{"formula": "NH3 on a free-standing MoS2 monolayer", "case": "undissociated, 0.72 molecules/nm²", "xc": "RPBE-D3//r2SCAN+rVV10", "remark": "not checked against measurements", "adsorbate binding energy Eb (more negative = stronger binding) [eV]": -0.15}
{"formula": "RhSi", "sg": "Pnma", "case": "interstitial Rh, in an open site, not as a dumbbell, lowest such form found", "xc": "PBEsol + dilute-defect thermodynamics with r2SCAN vibrations", "remark": "not checked against measurements", "log₁₀ of the thermal-equilibrium defect concentration per lattice site at 400 °C at exact stoichiometry": -20.3, "log10 ceq (per lattice site) at 400 °C, Rh-rich by 0.2 at.%": -11.3, "log10 ceq (per lattice site) at 400 °C, Si-rich by 0.2 at.%": -29.3}
{"formula": "gas-phase dissociative electron attachment e⁻ + MoCp2Me → MoCp2⁻ + CH3", "xc": "PBE0-D3(BJ)//ωB97X-D3(BJ)", "remark": "not checked against measurements", "thermodynamic threshold (T = 0 K) [eV]": 1.24}
{"formula": "hydrogen-terminated Si-face 4H-SiC(0001) surface (one H on each surface Si)", "case": "band of the Si-H stretch of SiH bonded to three C (3 modes per cell) at the reacting site after the step Si-H* + SiMe3(NMe2) → Si-SiMe3* + HNMe2, A_cell = 1.0 nm²", "xc": "r2SCAN+rVV10", "remark": "the product may have lower forms", "average length of the stretching bonds [Å]": 1.475, "longitudinal Cartesian force constant between the bonded atoms [eV/Å²]": 17.0}
{"formula": "gas-phase reaction Ga(NHMe)3 → GaH(NHMe)2 + HN=CH2", "xc": "CCSD(T)//PBE0-D3(BJ)", "remark": "not checked against measurements", "ΔH(298 K) of reaction [kJ/mol]": 120.9}
{"formula": "O2 Si1", "sg": "P3121", "case": "trigonal α-quartz lattice, (10-11)[-12-10] shear loading, other strains unconstrained", "xc": "r2SCAN", "remark": "the indices depend on the axes' setting, which may be turned 180° about c from the usual one", "d(Si–O) of the most stretched bond at shear strain γ = 0% [Å]": 1.617, "d(Si–O) of the most stretched bond at shear strain γ = 1.4% [Å]": 1.618, "d(Si–O) of the most stretched bond at shear strain γ = 3.5% [Å]": 1.620, "d(Si–O) of the most stretched bond at shear strain γ = 7% [Å]": 1.624, "d(Si–O) of the most stretched bond at shear strain γ = 10.5% [Å]": 1.630, "d(Si–O) of the most stretched bond at shear strain γ = 14% [Å]": 1.636}
{"formula": "neutral Na atom interacting with a neutral Rh atom in vacuum", "case": "lowest state found, E(AB) − E(A) − E(B)", "xc": "scalar-relativistic LDA", "remark": "not checked against measurements", "pair potential V(r) at r = 0.2 Å [eV]": 9160.2, "pair potential V(r) at r = 0.25 Å [eV]": 5626.5, "pair potential V(r) at r = 0.3 Å [eV]": 3666.4, "pair potential V(r) at r = 0.35 Å [eV]": 2523.0, "pair potential V(r) at r = 0.4 Å [eV]": 1810.9, "pair potential V(r) at r = 0.45 Å [eV]": 1319.7}
{"formula": "diamond cubic Si", "case": "vacancy-mediated antimony diffusion on the silicon sublattice, path: the lowest for long-range travel, charge -1", "xc": "r2SCAN", "remark": "a rival form or path lies close; this method missed its lab check", "lowest eigenvalue of the saddle-point elastic dipole tensor relative to the orientation-averaged ground state (positive for lattice expansion) [eV]": -9.4, "intermediate principal value of the saddle-point elastic dipole tensor relative to the orientation-averaged ground state (positive = expansive) [eV]": 3.3, "max. principal value of the migration dipole tensor, transition state minus orientational average of the ground state (> 0 for expansion) [eV]": 3.3}
{"formula": "the reaction CH2CHCHCH2O* → CH2CHCHCH2* + O* on Ru(10-15)", "xc": "rev-vdW-DF2", "remark": "this method missed its lab check", "reaction barrier measured from the adsorbed reactant [eV]": 0.82}
{"formula": "clean InP(001)-2×4 with mixed dimers", "case": "reaction Al(CH3)3(g) → Al(CH3)2* + CH3* (dissociative adsorption; Al(CH3)2 goes to the P atom and CH3 to the In atom) at the two atoms of one dimer (bare In and bare P), 2.77 nm² cell", "xc": "HSE06-D3(BJ)//r2SCAN+rVV10", "remark": "r2SCAN+rVV10 missed its lab check on barriers", "barrier height referenced to the adsorbed state [eV]": 0.07, "relative energy of the transition state (zero = separated reactants) [eV]": -1.19, "energy barrier of the reverse step [eV]": 0.01}
{"formula": "a stack of amorphous Al2O3 between Mo(110) electrodes", "case": "interface 2", "xc": "LAK", "remark": "one small model of the interface; the same calculation in HSE06 failed its lab check", "electron Schottky barrier height at the metal/oxide interface [eV]": 1.45}
{"formula": "bare tungsten(110)", "case": "reaction Hf(OiPr)4 → Hf(OiPr)3* + OiPr* (Hf(OiPr)4 = tetraisopropoxohafnium) at a full inhibitor layer of butanethiol (bound by BuSH → C4H9* + S* + ½ H2; 2.7 per nm²), slab cell with a surface area of 1.48 nm²", "xc": "rev-vdW-DF2//r2SCAN+rVV10", "remark": "not checked against measurements; the inhibitors move aside, over an unknown barrier", "reaction energy from the separated reactants to the adsorbed products [eV]": -0.79}
{"formula": "gas-phase reaction Ti(GeH3)Cl3 → TiCl3 + GeH3", "xc": "PBE0-D3(BJ)", "remark": "not checked against measurements", "bond dissociation enthalpy (BDE) at 298 K [kJ/mol]": 153.3, "reaction entropy at 298 K and 1 bar [J/(mol K)]": 159}
{"formula": "gas-phase reaction Ir(EtCp)(CO)2 + H2 → IrH(CO)2 + EtCpH", "xc": "transition-state theory on ωB97M-V//PBE0-D3(BJ)", "remark": "not checked against measurements; the saddle lies below the separated products; oxidative addition wasn't searched", "log10 of the pseudo-first-order rate constant in s⁻¹ at 100 Pa of co-reactant and 200 °C": -14.4, "log10 of the pseudo-first-order rate constant in s⁻¹ at 100 Pa of co-reactant and 300 °C": -11.2, "log10 of the pseudo-first-order rate constant in s⁻¹ at 100 Pa of co-reactant and 400 °C": -9.0}
{"formula": "H2 dissociation (H2* → 2 H*) on Rh(111) with 2.0 preadsorbed CH2CHCH2 per nm²", "case": "lateral cell area: 1.01 nm²", "xc": "optB88-vdW//rev-vdW-DF2", "remark": "the same calculation in rev-vdW-DF2 missed its lab check on clean surfaces' barriers; it may split as it lands", "reaction barrier measured from the adsorbed reactant [eV]": 0.01}
{"formula": "aqueous cleavage of the Hf-O bond of Hf(OH)3-OTi(OH)3 (a cluster model of doped or mixed HfO2) by H3PO4", "case": "plus 3 explicit H2O, etchant conc. 1 M, route beginning with attachment of the incoming group to the metal", "xc": "PBE0-D3(BJ)/SMD//B3LYP-D4", "remark": "this method missed its lab check; includes the metal's uptake of water; the metal may hold too few waters; forms with a further bridge, which can be much lower, were left out", "G_rel of the product complex (25 °C, reference: infinitely separated reactants) [kJ/mol]": -63.8}
{"formula": "hafnon (HfSiO4)", "case": "vacancy–vacancy defect pair (VO–VSi), charge -1, spin 1/2, about C1 symmetry, nucleus: O with 2 Hf at 2.05 to 2.13 Å and 1 O at 2.22 Å, with the most spin", "xc": "PBEsol on HSE06 geometries", "remark": "this charge is never the stable one", "isotropic hyperfine parameter a for ¹⁷O [MHz]": -44.0, "A_dip(¹⁷O) (A∥ = A_iso + 2A_dip) [MHz]": -111, "electric quadrupole interaction constant eQV_zz/h of O-17 [MHz]": -12.1, "N↑ − N↓ in the atom's Voronoi cell [electrons]": 0.747}
{"formula": "solid Ga(C8H14NO)(NMe2)2 (C8H14NO has SMILES CC([O-])=CC(C)=NC(C)C)", "case": "molecular crystal in the P21/c structure, primitive cell of 4 formula units", "xc": "rev-vdW-DF2", "density [g cm⁻³]": 1.355, "cell edge length parallel to the unique axis [Å]": 14.549}
{"formula": "a-InGaZnO4 (low density, 5.24 g/cc)", "case": "O atom (bonded to 2 In and 1 Zn; 3.02 Å from the defect) at an O vacancy holding two H (charge 0; as two H on metals; the missing O was bonded to 2 Ga and 1 Zn; nearest metals Ga at 1.9 Å, Zn at 2.1 Å, Ga at 2.2 Å, In at 3.4 Å and Ga at 3.7 Å)", "xc": "LAK on r2SCAN geometries", "remark": "such values missed their lab check; a learned potential made the glass", "C_Q(¹⁷O) [MHz]": 2.95}
{"formula": "monoclinic HfO2", "case": "lanthanum–vacancy defect pair (LaHf–VO), charge +2, spin 1/2, on the O site with 3 Hf at a mean 2.08 Å, about C1 symmetry, nucleus: Hf with 7 O at 2.06 to 2.18 Å, 4.34 Å from the atom with the most spin", "xc": "r2SCAN on HSE06 geometries", "N↑ − N↓ in the atom's Voronoi cell [electrons]": 0.000}
{"formula": "clean α-Al2O3(0001)", "case": "surface Al atom (bonded to 3 O, and to O of the adsorbate; 0.4 Å above the adsorbate-free surface's top heavy atom) beside adsorbed atomic O, θ = 0.73 nm⁻²", "xc": "PBEsol ΔSCF on r2SCAN+rVV10 geometries", "XPS chemical shift of Al 2p3/2 from the substrate component [eV]": 0.31}
{"formula": "amorphous Si3N4 functionalized with NH2 (4.3/nm²) and NH (4.3/nm²)", "case": "etch step (*N)2(*NH)Si(NH2) + HF(g) + HF(g) → (*N)2SiF(NH2)···*NH2 + HF(g) (HF adding across the Si-N back bond (to *NH), with a second HF as the proton's relay), at the Si that starts bonded to N at 1.71, N at 1.71, N at 1.81 and N at 1.85 Å, 1.16 nm² cell", "xc": "r2SCAN+rVV10", "remark": "one patch of a glass that a learned potential made; one site of one small amorphous model; the saddle covers only a later part of the step; the surface is metastable, as it has a lower form", "Si-F distance at the transition state (a bond that the reaction forms) [Å]": 2.11, "F-H distance at the transition state (a bond that the reaction forms) [Å]": 1.01, "N-H distance at the transition state (a bond that the reaction forms) [Å]": 1.03, "F-H distance at the transition state (a bond that the reaction breaks, shorter of two) [Å]": 1.36, "F-H distance at the transition state (a bond that the reaction breaks, longer of two) [Å]": 2.30}
{"formula": "Al1 N1", "sg": "P63mc", "case": "hexagonal wurtzite, tensile loading parallel to [0001], cell otherwise free to deform", "xc": "r2SCAN", "true stress at 1% tensile strain [GPa]": 3.53, "true stress at 2.5% tensile strain [GPa]": 8.98, "true stress at 5% tensile strain [GPa]": 18.1, "true stress at 7.5% tensile strain [GPa]": 26.7, "true stress at 10% tensile strain [GPa]": 34.2, "true stress at 12.5% tensile strain [GPa]": 39.8}
{"formula": "the gas-phase reaction SnMe3(nPr) → SnMe3 + nPr", "xc": "CCSD(T)//PBE0-D3(BJ)", "bond dissociation enthalpy (BDE) at 298 K [kJ/mol]": 282.3}